{"compound": "Mn3TiO8", "space_group": "P63mc", "method": "r2SCAN+U", "rms vibrational amplitude of manganese along a single axis at T = 298 K [Å]": 0.057, "rms vibrational amplitude of titanium along a single axis at T = 298 K [Å]": 0.064, "rms vibrational amplitude of oxygen along a single axis at T = 298 K [Å]": 0.068}
{"compound": "MgZr3N", "space_group": "Pm-3m", "method": "DFT (r2SCAN)", "rms vibrational amplitude of magnesium along a single axis at T = 298 K [Å]": 0.081, "rms vibrational amplitude of zirconium along a single axis at T = 298 K [Å]": 0.076, "rms vibrational amplitude of nitrogen along a single axis at T = 298 K [Å]": 0.071}